First-principles data

crystal; symmetry; system; theory; remark; result
the reaction CHCHCHCHCHCHCCH* → CHCHCHCHCHCHCC* + H* on Cu(111); -; -; RPBE//rev-vdW-DF2; -; barrier height from the adsorbed reactant to the transition state 1.43 eV
transition state of the gas-phase reaction MoH2Cp2 + SiF(OSiH3)3 → MoHCp2F + SiH(OSiH3)3; -; "singlet path; second reactant: a molecular model of a fluoride; surface modeled: silica"; ωB97X-D3(BJ); -; "modulus of the imaginary frequency ω‡ 272 cm⁻¹; length of the additional Mo-Si bond between the two reactants 3.38 Å; bond order (Mayer) of the additional Mo···Si bonding interaction between the reactants 0.14; net Hirshfeld charge on the first reactant moiety 0.54 e"
stack of two identically oriented MoSe2 monolayers gliding from the AbA BcB to the AbA CaC arrangement; -; biaxially strained by -4%, stacking written from the bottom layer up, anion sites capitalized; LDA; not checked against measurements; "shear domain wall energy (Frenkel-Kontorova model) 1.091 eV/nm; FK-model line energy of a tensile stacking boundary 1.716 eV/nm; tensile soliton width (Frenkel-Kontorova model) 6.73 nm"
the reaction Ti(N(CH3)2)2* + H* → Ti(N(CH3)2)* + HN(CH3)2* on Si-terminated C49-TiSi2(021) (axes a < c < b); -; -; r2SCAN+rVV10//rev-vdW-DF2; "the same calculation in rev-vdW-DF2 missed its lab check; the saddle is only one stage's, and another may be higher; DFT didn't follow the whole path"; E_act vs. separately adsorbed reactants 1.64 eV
gas-phase reaction Si(NMe2)3(OtBu) → Si(NMe2)2(OtBu) + NMe2; -; -; CCSD(T)//PBE0-D3(BJ); not checked against measurements; bond dissociation enthalpy (BDE) at 298 K 420.4 kJ mol⁻¹
gaseous SbI; -; name: antimony monoiodide; ωB97M-V//ωB97X-D3(BJ); -; "energy change on structural relaxation of the cation after vertical ionization -0.04 eV; energy change on structural relaxation of the anion after vertical electron attachment -0.13 eV"
bond scission of adsorbed N(CH3)2 that gives CH3NCH2* and H* on molybdenum (111); -; -; r2SCAN+rVV10//rev-vdW-DF2; the same calculation in rev-vdW-DF2 missed its lab check; barrier height from the adsorbed reactant to the transition state 0.66 eV
pristine NiAl (110) facet; -; F atom (bonded to Al of the surface) of reacted NF3 (split into N (on Al and Ni) and 3 × F (on Al)), areal coverage of 1.08 per square nanometer; PBEsol ΔSCF on r2SCAN+rVV10 geometries; "its lab check passed, but had no case like this; other products may be lower"; F 1s core-electron binding energy (CEBE) from EF on a scale anchored to one measured line 683.56 eV
wurtzite GaN; P63mc; Co on Ga's site; r2SCAN with HSE06 band edges; "a further charge may be stable; this method missed its lab check"; "most positive stable charge 2 e; lowest value of q among the stable charge states -1 e"
B20 CoSi; #198; r2SCAN-optimized geometry; PBEsol + Boltzmann transport with a constant relaxation time; "the same calculation in r2SCAN missed its lab check on Hall coefficients for a constant mean free path; may not be converged"; ordinary Hall coefficient for ωcτ ≪ 1 at 295 K (RH < 0 for electrons) -72.2 ×10⁻¹⁰ m³/C
model native oxide of Cu: Cu2O(100), bridging OH coverage 5.6 per nm²; -; butylphosphonic acid adsorbed, supercell area of 1.43 nm²; transition-state theory on rev-vdW-DF2//r2SCAN+rVV10; not checked against measurements; "Arrhenius activation energy Ea,des for desorption of the intact molecule, T = 250 °C 1.32 eV; log10[k_des,mol (s⁻¹)] at 150 °C 5.0; log10[k_des,mol (s⁻¹)] at 250 °C 8.0; log10[k_des,mol (s⁻¹)] at 350 °C 10.0; log10[k_des,mol (s⁻¹)] at 450 °C 11.5"
amorphous 1:4:1 indium-gallium-zinc oxide; -; "O atom (bonded to 3 Ga; 3.67 Å from the defect) at interstitial H (charge -1; as a hydroxyl; nearest metals Ga at 2.4 Å, Ga at 2.4 Å, Ga at 2.4 Å, Ga at 2.5 Å and Ga at 2.8 Å)"; r2SCAN; "not checked against measurements; a learned potential made the glass; it may ionize in a larger cell; metals trap two of the electrons, and in HSE06 such forms are almost never as stable as charge +1; without the cell's charged background, about 0.2 eV higher per unit of positive charge; with the core hole its sign may differ"; "initial-state contribution to the O 1s binding energy shift from the average over O atoms in the defect-free film 0.26 eV; initial-state contribution to the O 1s binding energy shift, referenced to the same atom with no defect present 0.15 eV"
vacuum-separated ZrO2 (001) slab containing 8 cation planes and constructed from the tetragonal structure (space group P42/nmc); -; indexing cell: 3.6 × 3.6 × 5.2 Å, in-plane lattice: relaxed, reference area: as cut, surfaces: bare; HSE06 on r2SCAN+rVV10 geometries; not checked against measurements; energy of the parent bulk crystal relative to the bulk monoclinic (P21/c) phase 95.3 meV per cation
gas-phase reaction Al(CH3CH(CH2)CH3)2(N(CH3)2) → AlH(CH3CH(CH2)CH3)(N(CH3)2) + CH3C(CH2)CH3; -; -; ωB97M(2)//PBE0-D3(BJ); the same calculation in ωB97M-V missed its lab check on main-group barriers; enthalpy barrier at 298 K for one step 139.7 kJ mol⁻¹
amorphous organosilica (SiCOH) with a quarter of its siloxane linkages replaced by Si-CH2-Si (represented by Si32C16O48H32); -; one HF molecule; r2SCAN+rVV10; "not checked against measurements; the glass is a bond-switching model"; "solution energy E_sol at the lowest-energy site (gas-phase reference, negative = bound, median over 5 simulation cells) -0.59 eV; solution energy E_sol including ZPE at the lowest-energy site (vs. the free gas, negative = bound, median of 5 cells) -0.51 eV"
gaseous CoEt(CO)3⁻; -; doublet, rearranged, anion of: tricarbonyl(ethyl)cobalt; ωB97X-D3(BJ); -; "q_Hirshfeld(Co) -0.11 e; Hirshfeld spin population on the Co atom 0.83"
gas-phase TiF4⁺ production via e⁻ + TiF4(C2H4) → TiF4⁺ + C2H4 + 2e⁻; -; -; r2SCAN-D4//ωB97X-D3(BJ); not checked against measurements; thermochemical threshold at 0 K 14.48 eV
Mn_5 cluster on the clean AlN(10-10) surface; -; unreacted adsorbed state; PBEsol; the same calculation in r2SCAN+rVV10 missed its lab check; energy of the heaped or upright form less the flat-lying form 0.67 eV
C15 CaAl2; -; -; RPBE + Boltzmann transport; the same calculation in r2SCAN missed its lab check; "phonon-limited electrical resistivity at 295 K 10.7 μΩ-cm; phonon-limited electrical resistivity at 373 K 14.0 μΩ-cm; phonon-limited electrical resistivity at 673 K 26.7 μΩ-cm"
adsorbate-free TiN(100); -; ordered monolayer of the thiol C6H6S (R-SH → RS* + ½ H2, R = phenyl), Γ = 4.48 molecules nm⁻², 2/cell; BEEF-vdW on rev-vdW-DF2 geometries; "this kind of calculation missed its lab check; such changes were mostly too negative"; work function shift relative to the uncoated surface 0.73 eV
layered Ruddlesden-Popper perovskite Ca4Hf3O10; -; stress σ = 0; LDA; "not checked against measurements; the Ruddlesden-Popper cell can't hold tilts that may lower it"; energy relative to 3 perovskite CaHfO3 + 1 rock-salt CaO 328.0 meV per formula unit
OH-terminated β-Ga2O3(010) with 5.8 terminal OH/nm² plus 5.8 bridging OH/nm²; -; reaction O-H* + SnMe4 → O-SnMe3* + CH4 (first ligand exchange), surface supercell of 1.37 nm²; ωB97M-V//r2SCAN+rVV10; not checked against measurements; "adsorption energy before reaction, E(adsorbed) − E(separated) -0.64 eV; energy of the separated products relative to the separated reactants -1.01 eV; reaction energy from separated reactants to separated products, best site found -1.13 eV; reaction energy excluding product desorption (separated reactants to adsorbed products) -1.26 eV; desorption energy of the gas-phase product 0.24 eV"
reaction IrH(PF3)4(g) + 23/2 H2O(g) → Ir(s) + 23/4 O2(g) + 4 PH3(g) + 12 HF(g); -; -; r2SCAN+rVV10//rev-vdW-DF2; this method missed its lab check, putting depositions too far uphill; "reaction energy (electronic) 37.19 eV; reaction free energy ΔG(T = 200 °C, pi = 1 bar for each gas) 29.30 eV; reaction free energy ΔG(T = 300 °C, pi = 1 bar for each gas) 27.96 eV; reaction free energy ΔG(T = 400 °C, pi = 1 bar for each gas) 26.61 eV"
a-GaZnO (Ga:Zn = 1:5); -; "Zn atom (neighbours O at 1.94, 1.96 and 2.03 Å; H at 1.72 Å; nearest metal Zn at 2.67 Å; 1.72 Å from the defect) at an O vacancy holding one H (charge -1; as H on metal; the missing O was bonded to 4 Zn; nearest metals Zn at 1.4 Å, Zn at 1.6 Å, Zn at 1.8 Å, Zn at 2.2 Å and Zn at 3.6 Å)"; r2SCAN; "such values missed their lab check; a learned potential made the glass; metals trap two of the electrons, and in HSE06 such forms are almost never as stable as charge +1; the sign means little, as η is near 1"; "⁶⁷Zn quadrupolar coupling constant C_Q -22.7 MHz; η (EFG) 0.94"